Computed values

| crystal | case | method | remark | result |
|---|---|---|---|---|
| Mo(110), with half a layer of O in threefold hollows (2×1) | Si atom (in C3H9Si; bonded to 3 C, and to O of the surface) of reacted SiMe3Cl (split into C3H9Si (on O) and Cl (on Mo)), coverage 0.89 per nm² | r2SCAN+rVV10 | other products may be lower | minimum Si–C bond length 1.85 Å; longest Si-C bond distance 1.86 Å; adsorbate–surface Si–O bond length 1.72 Å; height z (z = 0 at the top heavy atom of the adsorbate-free surface) 2.0 Å |
| bare Ru(0001) | Si atom (bonded to 3 C and Cl) of intact adsorbed SiMe3Cl, coverage 0.99 per nm² | r2SCAN+rVV10 | at best metastable, as a reacted form is lower | minimum Si–C bond length 1.85 Å; longest Si-C bond distance 1.86 Å; r(Si-Cl) 2.14 Å; height z (z = 0 at the top heavy atom of the adsorbate-free surface) 3.9 Å |